First-principles data

Formula & Symmetry & System & Functional & Remark & Calculated smallest direct gap [eV] \\
\hline
ytterbium(II) hydride & Pnma & ε_[100] = -2%, uniaxial & HSE06 hybrid DFT & 4f levels left out & 4.939 \\
KSrLaTeO6 & F-43m & in the unit cell of AgSrLaTeO6 & r2SCAN meta-GGA & - & 3.278 \\
ScLuS3 & R-3c & - & r2SCAN meta-GGA & - & 1.969 \\
Hf3ZrO8 & P-42m & - & r2SCAN meta-GGA & - & 5.061 \\
Ca2ZnO2Cl2 & I4/mmm & - & GGA-PBE & - & 3.370 \\
ordered Sn0.5Si0.5C & P63mc & in the unit cell of PbSiC2 & GW (G0W0@PBE) & - & 2.619 \\
Ce3ZrO8 & C2/m & -1.5% isotropic strain within the (100) plane & GGA-PBEsol & - & 2.093 \\
ScGaTe3 & P3m1 & on the lattice of ScInTe3 & r2SCAN+SOC & - & 0.463 \\
Li2HgSiTe4 & I-42m & - & GGA-PBE & - & 0.901 \\
BiSbTe3 & - & 2D slab & DFT-LDA & - & 1.003 \\
ordered Sn0.5Ge0.5Se0.5Te0.5 & R3m & under biaxial strain of +3% in the (0001) plane, other dimensions fixed & B3LYP & - & 1.099 \\
stannous sulfide & - & 2D slab & HSE06 hybrid DFT & - & 1.939 \\
ScSbSe2Te & R3m & - & WC & - & 0.587 \\
ordered WS0.25Se1.75 & P3m1 & -2.4% isotropic strain within the (0001) plane & GFN1-xTB (tight binding) & - & 1.695 \\
Ba3HfZr2O9 & Cmmm & +1.5% biaxial strain in the (001) plane & HSE06@PBE & - & 5.248 \\
LaLuAl2O6 & I-42m & - & WC & - & 3.811 \\